(110)-oriented Ni4CuAl3 surface in P4/mmm, #123, 8.1 Å thick by DFT-r2SCAN => surface energy 1.81 J/m²
(110)-oriented Ti3Nb2Ru5 surface in P2/m, #10, 11.2 Å thick by HISS (remark: doubtful: it includes the strain energy of another functional's geometry) => surface energy 3.02 J/m²
(110)-oriented Ru3Ir2NiAl2 surface in P4/mmm, #123, 7.7 Å thick by DFT-r2SCAN => surface energy 2.69 J/m²
(101)-oriented Ti2WSi2 surface in P4/mbm, #127, 10.6 Å thick by DFT-HSE06 (remark: doubtful: it includes the strain energy of another functional's geometry) => surface energy 2.74 J/m²